Simulation summary

formula & space group & system & functional & remark & result \\
\hline
Si & - & substitutional Be dopant (Be$_{\mathrm{Si}}$), total magnetization (μB): 0 for q = 0, 1 for q = -1 & HISS & the spin is unsure; a lower electronic state was found; such values missed their lab check & vertical emission energy if radiative (electron capture at charge 0) 1.03 eV; vertical photoionization energy (electron release from charge -1) 1.40 eV; vertical photoionization energy (hole release from charge 0) 0.39 eV \\
4H-SiC & P63mc & Cd on Si's site, on the hexagonal site of Si, net spin 1 μB at charge -1 and 0 μB at charge -2 & DFT-HSE06 & such energies were too low in their lab check & vertical emission energy if radiative (electron capture at charge -1) 1.40 eV; vertical photoionization energy (electron release from charge -2) 2.03 eV; vertical emission energy if radiative (hole capture at charge -2) 1.11 eV; vertical photoionization energy (hole release from charge -1) 1.74 eV \\
beta-N$_4$Si$_3$ & - & Pd incorporated on the Si sublattice (Pd$_{\mathrm{Si}}$), total magnetization (μB): 1 for q = -3, 0 for q = -4 & DFT-HSE06 & an unsure charge correction; such energies were too low in their lab check & vertical emission energy if radiative (electron capture at charge -3) 0.13 eV; vertical photoionization energy (electron release from charge -4) 2.35 eV; vertical emission energy if radiative (hole capture at charge -4) 3.42 eV; vertical photoionization energy (hole release from charge -3) 5.64 eV \\
GaN & - & Na incorporated on the Ga sublattice (Na$_{\mathrm{Ga}}$), total magnetization (μB): 2 for q = 0, 1 for q = -1 & HISS & such values missed their lab check & vertical emission energy if radiative (electron capture at charge 0) 2.07 eV; vertical photoionization energy (electron release from charge -1) 3.49 eV; vertical emission energy if radiative (hole capture at charge -1) 0.57 eV; vertical photoionization energy (hole release from charge 0) 1.99 eV \\
monoclinic HfO2 & P21/c & Au on Hf's site, net spin 1 μB at charge -2 and 0 μB at charge -3 & DD-r²SCAN & it has rearranged away from the named sites; the host also self-traps holes; such values missed their lab check & vertical emission energy if radiative (hole capture at charge -3) 1.84 eV; vertical photoionization energy (hole release from charge -2) 5.75 eV \\
α-quartz O$_2$Si & P3$_2$21, No. 154 & Cr incorporated on the Si sublattice (Cr$_{\mathrm{Si}}$), total magnetization (μB): 1 for q = +1, 2 for q = 0 & DFT-r2SCAN & such energies were too low in their lab check & vertical emission energy if radiative (electron capture at charge +1) 4.31 eV; vertical photoionization energy (electron release from charge 0) 6.34 eV; vertical emission energy if radiative (hole capture at charge 0) 0.27 eV; vertical photoionization energy (hole release from charge +1) 2.29 eV \\